Computed values

| Compound | Space group | Case | Functional | Remark | Result |
|---|---|---|---|---|---|
| ordered Ga0.4Al0.6Sb | No. 5 | - | r2SCAN meta-GGA | - | calculated smallest direct gap 1.328 eV |
| CuAu-I-type MnNi | - | - | PBEsol+DMFT | - | largest lasting moment of a d shell in the paramagnet 3.428 μB; largest instantaneous moment of a d shell 3.606 μB |
| LuNi | No. 221 | - | HSE06 hybrid DFT | - | density of states within about 0.2 eV of the Fermi level 0.455 states/eV per atom; mean Fermi velocity 9.172 10⁵ m/s |
| CaSnS2 | No. 123 | - | r2SCAN meta-GGA | without LO-TO splitting | highest zone-center phonon frequency 222 cm-1 |
| YZrCu2Al2 | No. 187 | - | SOGGA11 | - | volume 19.4 Å³/atom |
| Na2ScInI6 | No. 146 | - | DFT (PBEsol) | - | elastic constant C13 12.45 GPa; elastic constant C33 21.02 GPa; elastic constant C44 7.75 GPa; Poisson's ratio (Hill average) 0.346; longitudinal speed of sound in a polycrystal 2.270 km/s; transverse speed of sound in a polycrystal 1.102 km/s |
| Mn2GaSi | Immm | - | r2SCAN meta-GGA | - | net magnetic moment 1.26 μB/atom |
| Ta3W2V | No. 123 | - | HSE06 hybrid DFT | without LO-TO splitting | highest zone-center phonon frequency 229 cm-1 |
| AlS | No. 58 | - | r2SCAN0 | - | calculated band gap 3.43 eV |
| TiNbCN | No. 123 | - | DFT-LDA | - | lowest optical phonon at the zone centre (negative if imaginary) 240.9 cm⁻¹ |
| RuAgZn2 | No. 225 | - | r2SCAN meta-GGA | - | volume 14.1 Å³/atom |
| orthorhombic SrCuO2 | - | ε_biax = -1% in the (010) plane | HSE06 hybrid DFT | - | energy relative to the unstrained cell 1.379 meV/atom; mean in-plane stress, positive in tension -1.576 GPa |